Simulation summary

r²SCAN run on reduced-density amorphous InGaZnO4 (ρ = 5.24 g cm⁻³), O atom (bonded to 1 In, 2 Ga and 1 Zn; 3.29 Å from the defect) at interstitial H (charge +1; as a hydroxyl; nearest metals In at 2.6 Å, Zn at 2.6 Å, Ga at 2.7 Å, In at 2.8 Å and Zn at 2.8 Å) (remark: not checked against measurements; a learned potential made the glass; without the cell's charged background, about 0.2 eV higher per unit of positive charge; with the core hole its sign may differ) finished: O 1s binding energy shift in the initial-state approximation, relative to the O mean in the pristine film = -0.16 eV, initial-state O 1s core-level binding energy shift relative to the same atom in the defect-free structure = 0.04 eV